crystal & symmetry & system & functional & remark & result \\
\hline
HfNi$_{3}$Zn$_{2}$ & P-3m1 & In on the Zn site (In$_{Zn}$) (next to 3 Hf, 8 Ni and 3 Zn), 1 out of 12 & HSE06 & - & density of states within about 0.4 eV of the Fermi level 0.431 states/eV per atom \\
La$_{3}$PuBr$_{12}$ & P-6 & - & PBEsol & - & largest spin moment on one atom 5.021 μB; energy of mixing from PuBr3 and LaBr3 in the P63/m structure 7.700 meV/atom \\
ordered Sn$_{0.125}$Si$_{0.875}$ & P2$_{1}$/m & - & r2SCAN & - & density of states within about 0.4 eV of the Fermi level 0.110 states/eV per atom \\
LaFI$_{2}$ & - & Y on the La site (Y$_{La}$) in a sheet, 1 out of 9 & HSE06 & - & calculated widest gap near the Fermi level 3.839 eV; calculated gap between filled and empty levels 3.839 eV \\
La6Ni4N6SbP3 & Amm2 & - & HSE06 & - & volume 16.0 Å³/atom \\
ordered BaMgAl$_{0.25}$Ga$_{0.75}$ & I4mm & - & PET-OMAD-S (machine-learned potential) & - & bulk modulus 24 GPa \\
BaMg$_{2}$Sn$_{2}$ & P4/nmm & (100) facet, 9.7 Å thick layer & r²SCAN+rVV10 & - & density of states within about 0.2 eV of the Fermi level 0.288 states/eV per atom \\
Pd$_{2}$F$_{5}$ & P-1 & - & mBEEF & - & density of states within about 0.4 eV of the Fermi level 0.410 states/eV per atom \\
Na4TlI5 & Immm & (010) surface, 6.6 Å film & MS-B86bl & - & ionization potential 5.76 eV \\
InGa$_{4}$NAs$_{4}$ & R3m & neutral Ga vacancy (V$_{Ga}$) (site 1 of 4), 40 atoms per supercell, pure elements as reference & r²SCAN+D4 & doubtful: it includes the strain energy of another functional's geometry & formation energy 3.46 eV \\
Ni$_{5}$Ga$_{2}$Si & I4/mmm & (100) facet, 9.1 Å thick layer & r2SCAN & - & surface energy 1.75 J/m2 \\
PbSn$_{5}$Te$_{6}$ & C2/m & - & PET-OMat-S (machine-learned potential) & - & bulk modulus 38 GPa \\
Ca2CdI6 & C2/m & - & rVV10 & - & volume 38.9 Å³/atom \\
InGa6AlP8 & P1 & neutral Al-on-Ga antisite (site 5 of 6), 32-atom cell & CAM-B3LYP & - & calculated widest gap near the Fermi level 3.994 eV; calculated gap between filled and empty levels 3.994 eV \\
La$_{5}$Ag$_{2}$Sb & I4/mcm & Cu on the Ag site (Cu$_{Ag}$), 1 out of 8 & r2SCAN & - & lattice constant a 8.565 Å; lattice constant c 13.51 Å; mean distance from the doped site to its 9 nearest neighbours 3.169 Å; change in volume per atom -0.667 % \\
MgScCo4B4 & P4/mmm & neutral Mg vacancy, 40-atom cell & PBEsol & - & density of states within about 0.4 eV of the Fermi level 0.424 states/eV per atom \\
Sc$_{2}$CdSe$_{4}$ & I4$_{1}$/amd & Ti on the Sc site (Ti$_{Sc}$), 1 out of 8 & PBEsol & doubtful: the moment doesn't fit the electron count, so bands are partly filled on this k-mesh & net spin moment of the cell 0.889 μB; largest spin moment on one atom 0.616 μB \\
Rb2NbCl6 & Fm-3m & V substituting for Nb, 1 in 4 & PBEsol & - & substitution energy -0.32 eV \\
Au$_{2}$Zn$_{3}$Sn$_{2}$ & P6$_{3}$/mmc & neutral O interstitial defect (O$_{i}$), simulation box of 42 atoms & HSE06 & - & density of states within about 0.4 eV of the Fermi level 0.267 states/eV per atom \\
NaCaLaF$_{6}$ & P3 & neutral F vacancy (V$_{F}$) (next to 2 Ca, 8 F, 1 La and 1 Na), 27 atoms per supercell, pure elements as reference & r²SCAN+rVV10 & - & formation energy 6.94 eV \\
La$_{2}$InGe$_{2}$ & P4/mbm & Pb on the In site (Pb$_{In}$), 1 out of 6 & r²SCAN+SOC & doubtful: it includes the strain energy of another functional's geometry & substitution energy 0.05 eV \\
TiRu$_{4}$Ge$_{3}$ & I4/mmm & (100) facet, 10.6 Å thick layer & r²SCAN+SOC & doubtful & density of states within about 0.2 eV of the Fermi level 0.466 states/eV per atom \\
Nb8Al & Fmmm & neutral Al vacancy, 36-atom cell, Al-rich & r2SCAN & - & formation energy 3.67 eV \\
baryte-type CsMnO$_{4}$ & - & (001) facet, 11.9 Å thick layer & HSE06 & - & mean distance to the nearest neighbour 1.842 Å; distance between the film's outermost nuclei 11.14 Å; shortest distance between two atoms 1.570 Å \\
YSc$_{2}$AlC & P4/mmm & neutral Y vacancy (V$_{Y}$), simulation box of 30 atoms & HSE12s & - & density of states within about 0.4 eV of the Fermi level 0.379 states/eV per atom \\
4Hb-TaS$_{2}$ & - & - & HSE06+D3(BJ) & - & density of states within about 0.4 eV of the Fermi level 0.404 states/eV per atom \\
Ta4CN & C2/m & neutral H interstitial, 36-atom cell & r2SCAN & - & density of states within about 0.4 eV of the Fermi level 0.361 states/eV per atom \\
Co$_{2}$Al$_{5}$ & P6$_{3}$/mmc & Fe on the Al site (Fe$_{Al}$) (next to 6 Al and 6 Co), 1 out of 20 & r2SCAN & - & density of states within about 0.4 eV of the Fermi level 0.315 states/eV per atom; spin polarisation near the Fermi level -9.26 %; net spin moment of the cell 4.272 μB; largest spin moment on one atom 2.816 μB \\
TaRh2 & P63/mmc & neutral Rh vacancy (14-fold site), 36-atom cell, Rh-rich & HSE06 & doubtful: it includes the strain energy of another functional's geometry & formation energy 2.43 eV \\
TiPd$_{2}$ & - & (001)-oriented film, around 9 angstroms thick, outermost palladium swapped out for gold & PBEsol & - & density of states within about 0.2 eV of the Fermi level 0.966 states/eV per atom \\
Co$_{4}$Si$_{5}$ & P2$_{1}$/m & - & r2SCAN & - & density of states within about 0.4 eV of the Fermi level 0.315 states/eV per atom \\
Li$_{3}$TiCo$_{8}$Si$_{4}$ & Pm-3m & - & PET-OMat-S (machine-learned potential) & - & bulk modulus 179 GPa \\